Calculated properties

PET-MAD gives the (11-21) surface of ScFeGe [P-62m] a ΔE_ads of undissociated CH4 (relaxed and computed with an ML potential) of -0.54 eV.
PET-MAD gives the (1 0 0) face of Y6PdTe2 [Pnma] a ΔE_ads of undissociated CH4 (relaxed and computed with an ML potential) of -0.35 eV.
PET-MAD gives the (100) surface of InCr4Se8 [F-43m] a ΔE_ads of undissociated CH4 (relaxed and computed with an ML potential) of -0.16 eV.
PET-MAD predicts that the (0 1 0) face of Ti2Sn3 [Cmce] has a ΔE_ads of undissociated CH4 (relaxed and computed with an ML potential) of -0.32 eV.
PET-MAD predicts that the (0 1 3) face of Ca3Ni4As4 [Immm] has a ΔE_ads of undissociated CH4 (relaxed and computed with an ML potential) of -0.31 eV.